formula; case; theory; remark; result
β-Si3N4(0001) with 6.0 OH and 6.0 NH per nm²; reaction Ru(PhEt)(Et-chd) → Ru(PhEt)* + Et-chd (Ru(PhEt)(Et-chd) = (1-ethyl-1,4-cyclohexadiene)(ethylbenzene)ruthenium), 1.50 nm² cell, gas at 10 Pa; transition-state theory on HSE06-D3(BJ)//r²SCAN+rVV10; "r2SCAN+rVV10 missed its lab check on sticking probabilities; a lower path may exist; from a constrained structure, not a true saddle; the slab has a lower form; with estimated vibrations"; log10 of the forward rate constant from the adsorbed state (s⁻¹) at 250 °C -13.7
amorphous Al2O3 surface with an OH density of 7.2 nm⁻²; "reaction ethanedithiol → C2H5S2* + H* (by S-H scission; ethanedithiol = 1,2-ethanedithiol), in-plane cell area 1.11 nm², pressure of the gas 10 Pa"; transition-state theory on rev-vdW-DF2//r²SCAN+rVV10; "this method missed its lab check on sticking probabilities; one patch of a glass that a learned potential made; the slab has a lower form; with estimated vibrations"; log10 of the forward rate constant from the adsorbed state (s⁻¹) at 250 °C 5.5
amorphous TiO2 with 4.1 OH per nm²; "reaction O-H* + Hf(NMe2)4 → O-Hf(NMe2)3* + HNMe2 (Hf(NMe2)4 = tetrakis(dimethylamido)hafnium) at a full inhibitor layer of butylphosphonic acid (bound by BuPO3H2 + OH* → PC4H10O3* + H2O; 3.4 per nm²), 1.46 nm² cell, gas at 10 Pa"; transition-state theory on rev-vdW-DF2//r²SCAN+rVV10; "not checked against measurements; from a constrained structure, not a true saddle; one patch of a glass that a learned potential made; with estimated vibrations"; log10 of the forward rate constant from the adsorbed state (s⁻¹) at 250 °C -51.4
hexagonal La2O3(0001) surface with a hydroxyl density of 10.0 OH/nm²; "reaction SiMe3(NMe2) → SiMe3* + NMe2* (with further changes of bonds; SiMe3(NMe2) = (dimethylamino)trimethylsilane), in-plane cell area 1.20 nm², pressure of the gas 10 Pa"; transition-state theory on optB88-vdW//r²SCAN+rVV10; "r2SCAN+rVV10 missed its lab check on sticking probabilities; the slab has a lower form; the surface has many forms, and lower ones may exist; with estimated vibrations"; log10 of the forward rate constant from the adsorbed state (s⁻¹) at 250 °C -0.3
hydroxylated (-111) surface of monoclinic ZrO2, with 4.5 bridging OH groups per nm²; "reaction [C5H7O2]* + MoO2Cl2 → Cl* + [C5H7O2]MoO2Cl* at a full inhibitor layer of acetylacetone (enol) (bound by Hacac + OH* → C5H7O2* + H2O; 3.0 per nm²), less one molecule per cell,, in-plane cell area 1.33 nm², pressure of the gas 10 Pa"; transition-state theory on ωB97M-V//r²SCAN+rVV10; "not checked against measurements; the reference layer relaxed to a lower form; with estimated vibrations"; log10 of the forward rate constant from the adsorbed state (s⁻¹) at 400 °C 4.4
dried non-crystalline SiO2 featuring exposed, strained Si sites and free OH groups at an areal density of 1.4 nm⁻²; reaction SiH3Me → SiCH5* + H* (SiH3Me = methylsilane), in-plane cell area 1.45 nm², pressure of the gas 10 Pa; transition-state theory on HSE06-D3(BJ)//r²SCAN+rVV10; "r2SCAN+rVV10 missed its lab check on sticking probabilities; one patch of a glass that a learned potential made; the slab has a lower form; with estimated vibrations"; log10 of the forward rate constant from the adsorbed state (s⁻¹) at 250 °C 7.2
a-HfO2 surface terminated by OH (6.7 nm⁻²), with Ru(dmbd)(CO)2 chemisorbed through loss of CO from Ru(dmbd)(CO)3; reaction Ru(dmbd)(CO)2* + H2 → RuH(CO)2(dmbd·H)* (and then RuC8H12O2 leaves to the gas), in-plane cell area 1.19 nm², pressure of the gas 10 Pa; transition-state theory on optB88-vdW//r²SCAN+rVV10; "not checked against measurements; one patch of a glass that a learned potential made; the precursor's own reaction is doubtful; the saddle may be that of another motion"; log10 of the forward rate constant from the adsorbed state (s⁻¹) at 250 °C 6.3
clean (001) surface of C54-TiSi2; reaction Ru(cymene)(chd) → Ru(chd)* + cymene* (Ru(cymene)(chd) = (1,3-cyclohexadiene)(p-cymene)ruthenium), in-plane cell area 1.57 nm², pressure of the gas 10 Pa; transition-state theory on rev-vdW-DF2//r²SCAN+rVV10; "this method missed its lab check on sticking probabilities; a higher saddle may lie on the way; a lower path may exist; its electronic state is in doubt; other bonds change too; the adsorbed molecule has a nearly broken bond; the saddle covers only part of the step; the saddle may be that of another motion; the slab has a lower form; with estimated vibrations"; log10 of the forward rate constant from the adsorbed state (s⁻¹) at 250 °C 5.9
bare Cu(111); "reaction Ru(EtCp)2 → Ru(EtCp)* + EtCp* (Ru(EtCp)2 = bis(ethylcyclopentadienyl)ruthenium) at a full inhibitor layer of methanesulfonic acid (bound by MeSO3H → CH3SO3* + ½ H2; 5.4 per nm²), less one molecule per cell,, 1.48 nm² cell, gas at 10 Pa"; transition-state theory on optB88-vdW//r²SCAN+rVV10; "not checked against measurements; a surface atom is drawn up, over an unknown barrier; from a constrained structure, not a true saddle; the inhibitors move aside, over an unknown barrier; the reference layer relaxed to a lower form; with estimated vibrations"; log10 of the forward rate constant from the adsorbed state (s⁻¹) at 250 °C -9.7
Cu2O(100) with 5.6 bridging OH per nm² (a model of copper's native oxide), carrying the product of O-H* + RuO4 → O-RuO3(OH)*; reaction RuO3(OH)* + H2 → RuHO3* + H2O, 1.43 nm² cell, gas at 10 Pa; transition-state theory on rev-vdW-DF2//r²SCAN+rVV10; "not checked against measurements; a higher saddle may lie on the way; a lower path may exist; a spin crossing wasn't calculated; its electronic state is in doubt; the precursor's own reaction is doubtful; with estimated vibrations"; log10 of the forward rate constant from the adsorbed state (s⁻¹) at 250 °C -1.2
bare tungsten(110); "reaction BuPO3H2 → C4H10O3P* + H* (by C-H scission; BuPO3H2 = butylphosphonic acid), in-plane cell area 1.13 nm², pressure of the gas 10 Pa"; transition-state theory on rev-vdW-DF2//r²SCAN+rVV10; "this method missed its lab check on sticking probabilities; with estimated vibrations"; log10 of the forward rate constant from the adsorbed state (s⁻¹) at 250 °C 6.6
a-WO3 with 4.1 OH/nm² (W native oxide model); "reaction O-H* + MoO2Cl2 → O-MoO2Cl* + HCl at a full inhibitor layer of butanethiol (bound by BuSH + OH* → C4H9S* + H2O; 4.1 per nm²), less one molecule per cell,, in-plane cell area 1.46 nm², pressure of the gas 10 Pa"; transition-state theory on optB88-vdW//r²SCAN+rVV10; "not checked against measurements; one patch of a glass that a learned potential made; with estimated vibrations"; log10 of the forward rate constant from the adsorbed state (s⁻¹) at 400 °C 4.6
bare TiN(100) slab; "reaction [C4H9S]* + Ru(chd)(CO)3 → [C4H9S]Ru(chd)(CO)2* + CO (Ru(chd)(CO)3 = tricarbonyl(1,3-cyclohexadiene)ruthenium) at a full inhibitor layer of butanethiol (bound by BuSH → C4H9S* + ½ H2; 5.6 per nm²), in-plane cell area 1.78 nm², pressure of the gas 10 Pa"; transition-state theory on optB88-vdW//r²SCAN+rVV10; "not checked against measurements; from a constrained structure, not a true saddle; its electronic state is in doubt; the reference layer relaxed to a lower form; with estimated vibrations"; log10 of the forward rate constant from the adsorbed state (s⁻¹) at 250 °C -43.2
amorphous Ta2O5 surface with an OH density of 4.7 nm⁻²; reaction O-H* + MoOCl4 → O-MoCl4(OH)*, in-plane cell area 1.27 nm², pressure of the gas 10 Pa; transition-state theory on HSE06-D3(BJ)//r²SCAN+rVV10; "r2SCAN+rVV10 missed its lab check on sticking probabilities; includes a surface proton's move; one patch of a glass that a learned potential made; the slab has a lower form; with estimated vibrations"; log10 of the forward rate constant from the adsorbed state (s⁻¹) at 250 °C 5.8
amorphous InGaZnO4 surface with an OH density of 6.9 nm⁻²; "reaction O-H* + HfCl4 → O-HfCl3* + HCl at a full inhibitor layer of butanethiol (bound by BuSH + OH* → C4H9S* + H2O; 5.2 per nm²), in-plane cell area 1.16 nm², pressure of the gas 10 Pa"; transition-state theory on optB88-vdW//r²SCAN+rVV10; "not checked against measurements; a higher saddle may lie on the way; from a constrained structure, not a true saddle; one patch of a glass that a learned potential made; the slab has a lower form; the true top may be higher; with estimated vibrations"; log10 of the forward rate constant from the adsorbed state (s⁻¹) at 250 °C 2.8
bare molybdenum(110); "reaction MoO2Cl2 → MoO2Cl* + Cl* at a full inhibitor layer of hexafluoroacetylacetone (enol) (bound by Hhfac → C5HO2F6* + ½ H2; 2.6 per nm²), less one molecule per cell,, in-plane cell area 1.54 nm², pressure of the gas 10 Pa"; transition-state theory on rev-vdW-DF2//r²SCAN+rVV10; "not checked against measurements; with estimated vibrations"; log10 of the forward rate constant from the adsorbed state (s⁻¹) at 400 °C 12.3
bare ruthenium(0001); "reaction Ru(tmm)(CO)3 → Ru(tmm)(CO)2* + CO* (Ru(tmm)(CO)3 = tricarbonyl(trimethylenemethane)ruthenium) at a full inhibitor layer of ethanethiol (bound by EtSH → C2H5S* + ½ H2; 6.3 per nm²), in-plane cell area 1.57 nm², pressure of the gas 10 Pa"; transition-state theory on optB88-vdW//r²SCAN+rVV10; "not checked against measurements; a higher saddle may lie on the way; a spectator ligand has slipped on or left its metal; an unconfirmed saddle; the inhibitors move aside, over an unknown barrier; with estimated vibrations"; log10 of the forward rate constant from the adsorbed state (s⁻¹) at 250 °C -13.8
wurtzite CoO(0001) with 5.7 bridging OH per nm² (a model of cobalt's native oxide); reaction O-H* + Ru(dmbd)(CO)3 → O-Ru(CO)3(dmbd·H)* (Ru(dmbd)(CO)3 = tricarbonyl(2,3-dimethylbutadiene)ruthenium), 1.40 nm² cell, gas at 10 Pa; transition-state theory on HSE06-D3(BJ)//r²SCAN+rVV10; "r2SCAN+rVV10 missed its lab check on sticking probabilities; a lower path may exist; with estimated vibrations"; log10 of the forward rate constant from the adsorbed state (s⁻¹) at 250 °C -4.6
native oxide of molybdenum, modeled as amorphous MoO3 with 4.1 OH per nm²; "reaction Hacac → acac* + H* (by O-H scission; Hacac = acetylacetone (enol)), in-plane cell area 1.46 nm², pressure of the gas 10 Pa"; transition-state theory on HSE06-D3(BJ)//r²SCAN+rVV10; "r2SCAN+rVV10 missed its lab check on sticking probabilities; a structure isn't fully relaxed; one patch of a glass that a learned potential made; with estimated vibrations"; log10 of the forward rate constant from the adsorbed state (s⁻¹) at 250 °C 12.2